1. tetragonal SnCuO2 [P4mm], sheet, 1 layer: rev-vdW-DF2 cleavage energy 0.25 J/m2